Simulation summary

Si0.5Ge0.5(100) surface whose Si–Ge dimers bear OH at Si and H at Ge, zigzagging across the row, recoil ejection of H from the surface, kick along the outward normal to the H atom, which has 1 H-Ge bond to the surface and lies 0.64 Å below the highest atom, 1.22 nm² cell at 0 K, one trajectory after a recoil of 3.315 eV by r²SCAN molecular dynamics -> restoring force on H at 2.26 fs 2.58 eV/Å, restoring force on H at 5.22 fs 2.09 eV/Å, restoring force on H at 9.55 fs 0.72 eV/Å, restoring force on H at 15.58 fs 0.32 eV/Å